Computed values

When the reaction CF2I(g) → CF2(g) + I(g) is calculated with ωB97M-V//ωB97X-D3(BJ) (remark: not checked against measurements), the bond cleavage energy at 0 K is 0.63 eV.
We ran CCSD(T)//ωB97X-D3(BJ) on the reaction PFBr(g) → PBr(g) + F(g) (remark: not checked against measurements) and found that its bond cleavage energy at 0 K is 4.72 eV.
We ran r²SCAN-D4//ωB97X-D3(BJ) on the reaction TaCl4Br(g) → TaCl3Br(g) + Cl(g) (remark: not checked against measurements) and found that its bond cleavage energy at 0 K is 3.75 eV.
We ran B2GP-PLYP-D3(BJ)//ωB97X-D3(BJ) on the gas-phase dissociation Ir(O)H → IrO + H (remark: not checked against measurements; a ground state's spin is unsure) and found that its bond cleavage energy at 0 K is 3.00 eV.